compound  theory  shortest O-Ir distance (adsorbate O, surface Ir) [Å]  shortest C-Ir distance (adsorbate C, surface Ir) [Å]  oxygen–carbon bond length in the adsorbate [Å]  longest C-C bond length in the adsorbate [Å]
cyclo[CH(O)CHCHCHCHCH] adsorbed on Ir(111)  rev-vdW-DF2  1.99  2.15  1.41  1.52